crystal	case	theory	remark	Al 2p3/2 XPS binding energy referred to the vacuum level of the surface before adsorption and calibrated to a single measured peak [eV]
amorphous Al2O3 with 7.2 F per nm²	surface Al atom (bonded to 3 O and F, and to F of the adsorbate; 3.0 Å below the adsorbate-free surface's top heavy atom) beside reacted HF (split into F (on Al) and H (on O)), coverage 0.90 per nm²	HSE06 ΔSCF on r2SCAN+rVV10 geometries	its lab check passed, but had no case like this; one small patch, and a learned potential made the glass; the surface is metastable, as it has a lower form; its calibration, in a metal, may not carry over; other products may be lower	81.56